Calculated properties

HSE06 hybrid DFT run on α-Al2O3 [R-3c], F on O's site next to a vacancy of O, net spin 0 μB at charge +3 and 1 μB at charge +2, in a metastable form at charge +2 (remark: the pair isn't bound at some charges) finished: transition level above valence band (+3/+2) = 3.71 eV, transition level below conduction band (+3/+2) = 4.40 eV
r2SCAN+rVV10 run on amorphous HfO2 with a surface fluorine density of 6.7 nm⁻², surface Hf atom (bonded to 3 O and 3 F, and to O of the adsorbate; 2.7 Å below the adsorbate-free surface's top heavy atom) beside intact adsorbed iPrOH, coverage 0.84 × 10¹⁴ cm⁻² (remark: one small patch, and a learned potential made the glass; the surface is metastable, as it has a lower form; a bond of the surface opens) finished: shortest bond length Hf-O = 1.97 Å, longest bond length Hf-O = 2.04 Å, shortest bond length Hf-F = 2.22 Å, longest bond length Hf-F = 2.23 Å, bond length Hf-O (to the adsorbate) = 2.19 Å
optB88-vdW//rev-vdW-DF2 run on the reaction OCHCH2CO* → CHCH2CO* + O* on Ir(100) (remark: the same calculation in rev-vdW-DF2 missed its lab check) finished: activation barrier from the adsorbed reactant = 0.59 eV
HSE06 on r2SCAN geometries run on amorphous InGaZnO4 (a-InGaZnO4), Zn atom (neighbours O at 1.94 and 2.01 Å; H at 1.61 Å; nearest metal Ga at 2.76 Å; 1.61 Å from the defect) at an O vacancy with one H 2.2 Å away (charge -1; as H on metal; the missing O was bonded to 1 Ga and 2 Zn; the metals nearest to the vacant site are Zn at 1.6 Å, Ga at 1.7 Å, Zn at 1.7 Å, Zn at 2.7 Å and Zn at 3.3 Å) (remark: such values missed their lab check; a learned potential made the glass; it may ionize in a larger cell; metals trap two of the electrons, and in HSE06 such forms are almost never as stable as charge +1) finished: quadrupole coupling C_Q of ⁶⁷Zn = 23.4 MHz, field-gradient asymmetry η = 0.81
DFT-LDA run on layered hexagonal (held flat) AlN with Zr on 6.25% of the cation sites and compensating vacancies on 2.08% of the cation sites, clamped to the wurtzite phase's (0001) plane at +3% biaxial strain, one quasi-random Al44Zr3N48 cell (remark: not checked against measurements) finished: energy relative to the wurtzite film = 108.6 meV per formula unit
PBE0-D3(BJ)/SMD//B3LYP-D4 run on cleavage of the Si–O bond by H3PO4 in water for the Si(OH)3-OSiH3 cluster model of SiO2, microsolvated by 6 extra waters, 1 mol/L etchant, associative route, not the most favorable path found (remark: this method missed its lab check) finished: Gibbs energy barrier at 25 °C (largest rise from the reactants or any minimum reached first) = 72.8 kJ/mol
PBEsol on r2SCAN geometries run on V atom dissolved interstitially in amorphous Ru70Ta30, initially placed in the largest voids and relaxed, averaged over sites (remark: not checked against measurements; a learned potential made the glass; some hops end in hardly any well) finished: solution energy at the easiest hop's saddle (against bulk V) = 1.19 eV
optB88-vdW//rev-vdW-DF2 run on HCOOH* → HCOO* + H* step on Mo(110) with a PhCH3 precoverage of 1.1 nm⁻², slab cell with a surface area of 1.75 nm² (remark: the same calculation in rev-vdW-DF2 missed its lab check on clean surfaces' barriers) finished: activation barrier from the adsorbed reactant = 0.61 eV, reverse activation barrier from the separately adsorbed products = 1.79 eV